When SrPdAuGa2 [No. 129] is calculated with r2SCAN meta-GGA, the principal component of the electric field gradient at the gold site is 8.00 ×10²¹ V/m², the η_Q(Au) is 0.00, the magnitude of the Au quadrupole coupling constant is 106 MHz and the highest pure quadrupole resonance frequency of gold is 52.9 MHz.

We ran r2SCAN meta-GGA on alpha-cristobalite SiO2 [P41212] and found that its hole polaron effective mass is 6.9 m_0.

When BaMg5Si3 [Cmcm] is calculated with r²SCAN with spin–orbit coupling (remark: The undoped crystal's own electrons and holes change the coefficient by 10 μV/K or more up to 10¹⁹ per cm³ at 300 K, up to 10²⁰ at 600 K and up to 10²⁰ at 900 K, and the second set's often at heavier doping and lower temperature too. Those values, of which some even have their sign reversed, hang on the overlap, and on giving electrons and holes the same relaxation time. r2SCAN can close a real gap. HSE06 gives these bands a gap of 0.07 eV), the undoped Seebeck coefficient at 900 K is -9 μV/K.

When RbHgCl2F [No. 11] is calculated with r²SCAN+rVV10, the magnitude of the Hg quadrupole coupling constant is 335 MHz and the highest pure quadrupole resonance frequency of mercury is 182 MHz.

We ran r²SCAN with spin–orbit coupling on RbCu2TaTe4 [No. 40] (remark: The undoped crystal's own electrons and holes change the coefficient by 10 μV/K or more up to 10¹⁸ per cm³ at 900 K, and the second set's often at heavier doping and lower temperature too. Those values hang on the gap, and on giving electrons and holes the same relaxation time. r2SCAN usually makes a gap too narrow. HSE06 gives these bands a gap of 1.70 eV) and found that its undoped Seebeck coefficient at 600 K is 564 μV/K.

When titanium digermanide (010) grown on silica (101) [I-42d] is calculated with r²SCAN+rVV10, the interface dipole potential step ΔV is -1.17 eV.

When holes in KHgAs [P63/mmc] is calculated with r²SCAN with spin–orbit coupling (remark: The undoped crystal's own electrons and holes change the coefficient by 10 μV/K or more up to 10²⁰ per cm³ at 300 K, up to 10²⁰ at 600 K and up to 10²⁰ at 900 K, and the second set's often at heavier doping and lower temperature too. Those values, of which some even have their sign reversed, hang on the gap, and on giving electrons and holes the same relaxation time. r2SCAN usually makes a gap too narrow), the Seebeck coefficient S at T = 300 K and doping concentration 1e+19 cm⁻³ is 8 μV/K.

When CeYCu2O2Se2 [P4mm] is calculated with r2SCAN meta-GGA, the volume per atom is 17 Å³/atom.

We ran r2SCAN meta-GGA on Sc3AuCN [No. 164] and found that its heat of formation is -1.1 eV per atom.

When PbI2 on In2Se3-down is calculated with r²SCAN+rVV10, the potential step due to the interface dipole is -0.041 eV.

When Pr3IrO7 [Cmcm] is calculated with r2SCAN meta-GGA, the principal component of the electric field gradient at the iridium site is -31.0 ×10²¹ V/m², the η_Q(Ir) is 0.91, the magnitude of the Ir quadrupole coupling constant is 611 MHz and the highest pure quadrupole resonance frequency of iridium is 345 MHz.

We ran r2SCAN meta-GGA on SrRuF6 [C2] and found that its rms displacement of F along the a axis at 298 K is 0.149 Å, its rms displacement u_rms of F along [010] at T = 298 K is 0.148 Å and its root-mean-square displacement of fluorine along the c axis at 298 K is 0.148 Å.